When hexagonal CuNi<sub>3</sub>Si<sub>2</sub> (space group P6/mmm) is calculated with r²SCAN, the bulk resistivity × MFP, c direction is 6.776 10⁻¹⁶ Ω m².
When tetragonal Al<sub>2</sub>Pd<sub>3</sub> (space group I4/mmm) is calculated with r²SCAN, the bulk resistivity × MFP, c direction is 15.92 10⁻¹⁶ Ω m².
When YRu2Zn2C (space group P4/mmm) is calculated with r²SCAN, the bulk resistivity × MFP, c direction is 20.41 10⁻¹⁶ Ω m².
We ran GGA-PBEsol on Al2AuZn3 (space group R-3m) and found that its bulk resistivity × MFP, c direction is 6.723 10⁻¹⁶ Ω m².
When hexagonal CuZrGe (space group P6<sub>3</sub>/mmc) is calculated with r²SCAN, the bulk resistivity × MFP, c direction is 10.24 10⁻¹⁶ Ω m².
When WAgGa (space group P4/nmm) is calculated with r²SCAN, the bulk resistivity × MFP, c direction is 35.98 10⁻¹⁶ Ω m².
We ran r²SCAN on Zr2Cd (space group P63/mmc) and found that its bulk resistivity × MFP, c direction is 8.415 10⁻¹⁶ Ω m².
We ran r²SCAN on Ca2RuNiGe2 (space group P-4m2) and found that its bulk resistivity × MFP, c direction is 20.18 10⁻¹⁶ Ω m².
We ran r²SCAN on tetragonal Mo<sub>2</sub>SrSi<sub>2</sub>C (space group P4/mmm) and found that its bulk resistivity × MFP, c direction is 45.52 10⁻¹⁶ Ω m².
We ran r²SCAN on tetragonal Sc<sub>2</sub>BaAs<sub>2</sub> (space group I4/mmm) and found that its bulk resistivity × MFP, c direction is 20.51 10⁻¹⁶ Ω m².
We ran r²SCAN on tetragonal NbZrSi<sub>2</sub>As<sub>2</sub> (space group P4mm) and found that its bulk resistivity × MFP, c direction is 52.17 10⁻¹⁶ Ω m².
When rhombohedral AlRh<sub>3</sub>Sr<sub>2</sub> (space group R-3m) is calculated with r²SCAN, the bulk resistivity × MFP, c direction is 17.84 10⁻¹⁶ Ω m².
We ran r²SCAN on Si2Al3 (space group R-3m) and found that its bulk resistivity × MFP, c direction is 5.854 10⁻¹⁶ Ω m².
When hexagonal Ag<sub>3</sub>Cu (space group P-6m2) is calculated with r²SCAN, the bulk resistivity × MFP, c direction is 8.999 10⁻¹⁶ Ω m².
We ran GGA-PBEsol on trigonal GaIn<sub>2</sub>Te<sub>3</sub> (space group P-3m1) (+2% biaxial strain in the (0001) plane) and found that its bulk resistivity × MFP, c direction is 15.81 10⁻¹⁶ Ω m² and its half-trace of the in-plane stress tensor (compression negative) is 0.898 GPa.
When tetragonal SnAuSr (space group P4/nmm) is calculated with r²SCAN, the bulk resistivity × MFP, c direction is 89.36 10⁻¹⁶ Ω m².
We ran GGA-PBEsol on tetragonal Ga<sub>2</sub>In<sub>2</sub>Y (space group I4/mmm) and found that its bulk resistivity × MFP, c direction is 24.33 10⁻¹⁶ Ω m².
When tetragonal GaAgZn<sub>2</sub> (space group P4/mmm) is calculated with r2SCAN+rVV10, the bulk resistivity × MFP, c direction is 8.997 10⁻¹⁶ Ω m².
We ran r²SCAN on tetragonal Zr<sub>4</sub>Hf (space group I4/m) and found that its bulk resistivity × MFP, c direction is 7.810 10⁻¹⁶ Ω m².
We ran r²SCAN on tetragonal In<sub>2</sub>Rh<sub>3</sub>Ti (space group P4/mmm) and found that its bulk resistivity × MFP, c direction is 10.24 10⁻¹⁶ Ω m².
When tetragonal ZnAl<sub>2</sub>Ba<sub>3</sub> (space group P4/mmm) is calculated with r²SCAN, the bulk resistivity × MFP, c direction is 22.44 10⁻¹⁶ Ω m².
When hexagonal Cu<sub>3</sub>CaB (space group P-6m2) is calculated with r²SCAN, the bulk resistivity × MFP, c direction is 6.155 10⁻¹⁶ Ω m².
When tetragonal RuHfBaAs<sub>2</sub> (space group I-4m2) is calculated with GGA-PBEsol, the bulk resistivity × MFP, c direction is 68.61 10⁻¹⁶ Ω m².
When hexagonal AlCuLu (space group P6<sub>3</sub>/mmc) is calculated with GGA-PBEsol, the bulk resistivity × MFP, c direction is 6.777 10⁻¹⁶ Ω m².
When trigonal In<sub>3</sub>AuCo (space group P3m1) (at 6 GPa) is calculated with GGA-PBEsol, the bulk resistivity × MFP, c direction is 30.41 10⁻¹⁶ Ω m².
We ran r²SCAN on Ba3Sr (space group P4/mmm) and found that its bulk resistivity × MFP, c direction is 37.99 10⁻¹⁶ Ω m².
When tetragonal CuPdHf (space group P4/nmm) is calculated with GGA-PBEsol, the bulk resistivity × MFP, c direction is 21.85 10⁻¹⁶ Ω m².
We ran SG4 on tetragonal GaZrSc<sub>2</sub> (space group P4/mmm) and found that its bulk resistivity × MFP, c direction is 19.48 10⁻¹⁶ Ω m².
When YCo2BSi (space group I4mm) is calculated with r²SCAN, the bulk resistivity × MFP, c direction is 7.396 10⁻¹⁶ Ω m².
We ran r²SCAN on tetragonal IrPdSrGe<sub>2</sub> (space group I-4m2) and found that its bulk resistivity × MFP, c direction is 23.73 10⁻¹⁶ Ω m².
When rhombohedral Al<sub>3</sub>CoTa<sub>2</sub> (space group R-3m) (at 10 GPa) is calculated with GGA-PBEsol, the bulk resistivity × MFP, c direction is 10.93 10⁻¹⁶ Ω m².
We ran r2SCAN+rVV10 on tetragonal PdAg (space group P4/nmm) (2 + 2 superlattice) and found that its bulk resistivity × MFP, c direction is 12.08 10⁻¹⁶ Ω m².